Within RPBE//rev-vdW-DF2, the surface reaction Ti(NH)I_ads → TiNI_ads + H_ads on TiN(100), N/Ti termination (remark: this method puts whole depositions too far uphill) is found to have a reaction energy with each species adsorbed separately of 0.84 eV.
Within RPBE//rev-vdW-DF2, the bond scission of adsorbed C2H5 that gives CH3CH* and H* on iridium (111) (remark: not checked against measurements) is found to have a reaction energy with each species adsorbed separately of -0.01 eV.
The reaction OH* + BuSH → SBu* + H2O (BuSH = butanethiol) on hydroxylated α-cristobalite SiO2(101) (4.9 single silanols/nm²) (surface cell area 1.63 nm²) was studied in ωB97M-V//r²SCAN+rVV10 (remark: not checked against measurements; the gaseous product is hardly bound there), where its reaction energy with the products still adsorbed, referenced to the separated reactants equals 0.38 eV.
H loss from adsorbed MoO2(NH3)Cl to give MoO2(NH2)Cl* and H* on β-Mo2N(001) with Mo/N termination was studied in r²SCAN+rVV10//rev-vdW-DF2 (remark: this method puts whole depositions too far uphill), where its reaction energy with each species adsorbed separately equals -1.17 eV.
Within r²SCAN+rVV10//rev-vdW-DF2, the surface reaction HBr* + O* → OH* + Br* on the Mo(110) surface (remark: not checked against measurements) is found to have a reaction energy with each species adsorbed separately of -1.61 eV.
Within RPBE//r²SCAN+rVV10, the reaction MeSH → SMe* + H* (by S-H scission; MeSH = methanethiol) on bare Ru(0001) slab (surface cell area 1.01 nm²) (remark: not checked against measurements) is found to have a reaction energy with the products still adsorbed, referenced to the separated reactants of -1.99 eV.
Within optB88-vdW//rev-vdW-DF2, SiClCH3* → CH3* + SiCl* on the Si-terminated C49-TiSi2(021) surface (a < c < b) (remark: not checked against measurements) is found to have a reaction energy with each species adsorbed separately of -0.32 eV.
Within optB88-vdW//rev-vdW-DF2, cyclo[C(CCHO)CCHCHCH]_ad + O_ad → cyclo[C(CCO)CCHCHCH]_ad + OH_ad on the (211) surface of Rh (remark: not checked against measurements) is found to have a reaction energy with each species adsorbed separately of -0.15 eV.
The reaction Cl* + H* → HCl(g) (recombinative desorption) at the two atoms of one dimer (Si-Cl and Si-H) on otherwise H-terminated Si(001)-2×1 with −3.0% in-plane strain (2.22 nm² supercell) was studied in ωB97M-V//r²SCAN+rVV10 with a CCSD(T) cluster correction (remark: not checked against measurements), where its reaction energy to the separated products equals 3.05 eV, its ΔE_r to the adsorbed product state, prior to desorption equals 2.79 eV and its product desorption energy equals 0.27 eV.
Within r²SCAN+rVV10, the reaction RuO4 → RuO3* + O* (dissociative adsorption) on uncovered Al(111) surface (1.10 nm² supercell) (remark: not checked against measurements; other bonds change too) is found to have a reaction energy ΔE, separated reactants → product of -11.05 eV.
The reaction Ru(tmm)(CO)3 → Ru(tmm)(CO)2* + CO* (Ru(tmm)(CO)3 = tricarbonyl(trimethylenemethane)ruthenium) at a full inhibitor layer of methanethiol (bound by MeSH → CH3S* + ½ H2; 6.1 per nm²), less one molecule per cell, on bare Cu(111) (1.48 nm² cell) was studied in r²SCAN+rVV10 (remark: not checked against measurements; a spectator ligand has slipped on or left its metal; the inhibitors move aside, over an unknown barrier), where its reaction energy with the products still adsorbed, referenced to the separated reactants equals 0.52 eV.
Within rev-vdW-DF2//r²SCAN+rVV10, the reaction O-H* + O-GaMe2* → (O)2GaMe* + CH4 (later ligand exchange; following O-H* + GaMe3 → O-GaMe2* + CH4; the grafted Ga is bonded to one O and one OH of the surface) on hydroxylated cubic bixbyite In2O3(111) with 3.4 bridging OH groups per nm² (1.78 nm² supercell) (remark: not checked against measurements; may be largely strain) is found to have a reaction energy to the separated products of 0.92 eV, a ΔE_r to the adsorbed product state, prior to desorption of 0.73 eV and a product desorption energy of 0.19 eV.